First-principles data

| Crystal | Case | Theory | Remark | Maximum total ionisation cross section by electron impact [Å²] |
|---|---|---|---|---|
| gaseous SiH3(nPr) | name: propylsilane | binary-encounter-Bethe (BEB) theory on Hartree-Fock orbitals with an ωB97M-V threshold | this method missed its lab check | 12.4 |
| gaseous In(SiH3) | name: (silyl)indium | binary-encounter-Bethe (BEB) theory on G0W0 levels//ωB97X-D3(BJ) | this method missed its lab check | 10.3 |
| gaseous Sr(C5Me5) | name: (pentamethylcyclopentadienyl)strontium | binary-encounter-Bethe (BEB) theory on Hartree-Fock orbitals with an ωB97M-V threshold | this method missed its lab check | 29.4 |
| gaseous GaH2F | name: fluorodihydridogallium | binary-encounter-Bethe (BEB) theory on Hartree-Fock orbitals with an ωB97M-V threshold | this method missed its lab check | 4.48 |